First-principles data

gaseous MoCl(OMe) (name: chloro(methoxo)molybdenum) was studied in binary-encounter-Bethe (BEB) theory on Hartree-Fock orbitals with an ωB97M-V threshold (remark: not checked against measurements; Hartree-Fock's electronic state may differ from DFT's), where its peak electron-impact total ionization cross section (TICS) equals 12.3 Å² and its energy of the electron-impact ionisation cross-section maximum equals 76 eV.

Within binary-encounter-Bethe (BEB) theory on Hartree-Fock orbitals with an ωB97M-V threshold, gaseous RuClBr2 (name: dibromochlororuthenium) (remark: not checked against measurements; Hartree-Fock's electronic state may differ from DFT's) is found to have a peak electron-impact total ionization cross section (TICS) of 14.6 Å² and an energy of the electron-impact ionisation cross-section maximum of 70 eV.

Within binary-encounter-Bethe (BEB) theory on Hartree-Fock orbitals with an ωB97M-V threshold, gaseous GeHCl (name: chlorogermylene) is found to have a peak electron-impact total ionization cross section (TICS) of 7.41 Å².

Within binary-encounter-Bethe (BEB) theory on Hartree-Fock orbitals with an ωB97M-V threshold, gaseous GaMe3(PMe3) (name: trimethyl(trimethylphosphine)gallium) (remark: not checked against measurements) is found to have a peak electron-impact total ionization cross section (TICS) of 24.6 Å² and an energy of the electron-impact ionisation cross-section maximum of 72 eV.

Within binary-encounter-Bethe (BEB) theory on Hartree-Fock orbitals with an ωB97M-V threshold, gaseous InH3(AsH3) (name: (arsine)trihydridoindium) (remark: not checked against measurements) is found to have a peak electron-impact total ionization cross section (TICS) of 10.5 Å² and an energy of the electron-impact ionisation cross-section maximum of 64 eV.

Within binary-encounter-Bethe (BEB) theory on Hartree-Fock orbitals with an ωB97M-V threshold, gaseous Ti(C5Me5)(OMe)3 (name: trimethoxo(pentamethylcyclopentadienyl)titanium) (remark: not checked against measurements; Hartree-Fock's electronic state may differ from DFT's) is found to have a peak electron-impact total ionization cross section (TICS) of 39.4 Å² and an energy of the electron-impact ionisation cross-section maximum of 80 eV.

Within binary-encounter-Bethe (BEB) theory on Hartree-Fock orbitals with an ωB97M-V threshold, gaseous HfBr3 (name: hafnium tribromide) (remark: not checked against measurements; Hartree-Fock's electronic state may differ from DFT's) is found to have a peak electron-impact total ionization cross section (TICS) of 15.6 Å² and an energy of the electron-impact ionisation cross-section maximum of 62 eV.

Within binary-encounter-Bethe (BEB) theory on Hartree-Fock orbitals with an ωB97M-V threshold, gaseous Ru(allyl)Cl(CO)2 (name: (allyl)dicarbonylchlororuthenium) (remark: not checked against measurements; Hartree-Fock's electronic state may differ from DFT's) is found to have a peak electron-impact total ionization cross section (TICS) of 19.9 Å² and an energy of the electron-impact ionisation cross-section maximum of 82 eV.

Within binary-encounter-Bethe (BEB) theory on Hartree-Fock orbitals with an ωB97M-V threshold, gaseous WF5(OSiMe3) (name: pentafluoro(trimethylsiloxo)tungsten) (remark: not checked against measurements; Hartree-Fock's electronic state may differ from DFT's) is found to have a peak electron-impact total ionization cross section (TICS) of 19.3 Å² and an energy of the electron-impact ionisation cross-section maximum of 96 eV.

Within binary-encounter-Bethe (BEB) theory on Hartree-Fock orbitals with an ωB97M-V threshold, gaseous Y(vinyl)Cl2 (name: dichloro(vinyl)yttrium) (remark: not checked against measurements; Hartree-Fock's electronic state may differ from DFT's) is found to have a peak electron-impact total ionization cross section (TICS) of 15.0 Å² and an energy of the electron-impact ionisation cross-section maximum of 70 eV.

gaseous BCl3 (name: boron trichloride) was studied in binary-encounter-Bethe (BEB) theory on Hartree-Fock orbitals with an ωB97M-V threshold (remark: not checked against measurements), where its peak electron-impact total ionization cross section (TICS) equals 10.4 Å² and its energy of the electron-impact ionisation cross-section maximum equals 72 eV.

gaseous MoO (name: molybdenum monoxide) was studied in binary-encounter-Bethe (BEB) theory on Hartree-Fock orbitals with an ωB97M-V threshold (remark: not checked against measurements; Hartree-Fock's electronic state may differ from DFT's), where its peak electron-impact total ionization cross section (TICS) equals 6.58 Å² and its energy of the electron-impact ionisation cross-section maximum equals 72 eV.

Within binary-encounter-Bethe (BEB) theory on Hartree-Fock orbitals with an ωB97M-V threshold, gaseous WH2Cl2 (name: dichlorodihydridotungsten) (remark: not checked against measurements; Hartree-Fock's electronic state may differ from DFT's) is found to have a peak electron-impact total ionization cross section (TICS) of 11.4 Å² and an energy of the electron-impact ionisation cross-section maximum of 71 eV.

gaseous PtMe3 (name: trimethylplatinum) was studied in binary-encounter-Bethe (BEB) theory on Hartree-Fock orbitals with an ωB97M-V threshold (remark: not checked against measurements; Hartree-Fock's electronic state may differ from DFT's), where its peak electron-impact total ionization cross section (TICS) equals 15.2 Å² and its energy of the electron-impact ionisation cross-section maximum equals 74 eV.

gaseous Rh(allyl)(CO)3 (name: (allyl)tricarbonylrhodium) was studied in binary-encounter-Bethe (BEB) theory on Hartree-Fock orbitals with an ωB97M-V threshold (remark: not checked against measurements; Hartree-Fock's electronic state may differ from DFT's), where its peak electron-impact total ionization cross section (TICS) equals 19.8 Å² and its energy of the electron-impact ionisation cross-section maximum equals 86 eV.

gaseous Ti(NH2)(NMe2)2 (name: amidobis(dimethylamido)titanium) was studied in binary-encounter-Bethe (BEB) theory on Hartree-Fock orbitals with an ωB97M-V threshold (remark: not checked against measurements; Hartree-Fock's electronic state may differ from DFT's), where its peak electron-impact total ionization cross section (TICS) equals 22.0 Å² and its energy of the electron-impact ionisation cross-section maximum equals 76 eV.

Within binary-encounter-Bethe (BEB) theory on Hartree-Fock orbitals with an ωB97M-V threshold, gaseous GeF3(OH) (name: trifluoro(hydroxy)germane) (remark: not checked against measurements) is found to have a peak electron-impact total ionization cross section (TICS) of 6.62 Å² and an energy of the electron-impact ionisation cross-section maximum of 114 eV.

gaseous InMeBr (name: bromo(methyl)indium) was studied in binary-encounter-Bethe (BEB) theory on Hartree-Fock orbitals with an ωB97M-V threshold (remark: not checked against measurements), where its peak electron-impact total ionization cross section (TICS) equals 11.4 Å² and its energy of the electron-impact ionisation cross-section maximum equals 66 eV.

Within binary-encounter-Bethe (BEB) theory on Hartree-Fock orbitals with an ωB97M-V threshold, gaseous BiOCl (name: chlorooxobismuth) (remark: not checked against measurements) is found to have a peak electron-impact total ionization cross section (TICS) of 8.91 Å² and an energy of the electron-impact ionisation cross-section maximum of 70 eV.

Within binary-encounter-Bethe (BEB) theory on Hartree-Fock orbitals with an ωB97M-V threshold, gaseous SiCl3Br (name: bromotrichlorosilane) (remark: not checked against measurements) is found to have a peak electron-impact total ionization cross section (TICS) of 15.0 Å² and an energy of the electron-impact ionisation cross-section maximum of 70 eV.

Within binary-encounter-Bethe (BEB) theory on Hartree-Fock orbitals with an ωB97M-V threshold, gaseous RuO3F (name: fluorotrioxoruthenium) (remark: not checked against measurements; its ionization threshold is unsure; Hartree-Fock's electronic state may differ from DFT's) is found to have a peak electron-impact total ionization cross section (TICS) of 7.95 Å² and an energy of the electron-impact ionisation cross-section maximum of 112 eV.

gaseous Zn(NHMe) (name: (methylamido)zinc) was studied in binary-encounter-Bethe (BEB) theory on Hartree-Fock orbitals with an ωB97M-V threshold (remark: not checked against measurements; its ionization threshold is unsure), where its peak electron-impact total ionization cross section (TICS) equals 8.50 Å² and its energy of the electron-impact ionisation cross-section maximum equals 76 eV.

Within binary-encounter-Bethe (BEB) theory on Hartree-Fock orbitals with an ωB97M-V threshold, gaseous ZnEt(NH2) (name: amido(ethyl)zinc) (remark: not checked against measurements) is found to have a peak electron-impact total ionization cross section (TICS) of 11.2 Å² and an energy of the electron-impact ionisation cross-section maximum of 78 eV.

gaseous CdBr2 (name: cadmium dibromide) was studied in binary-encounter-Bethe (BEB) theory on Hartree-Fock orbitals with an ωB97M-V threshold (remark: not checked against measurements), where its peak electron-impact total ionization cross section (TICS) equals 11.9 Å² and its energy of the electron-impact ionisation cross-section maximum equals 66 eV.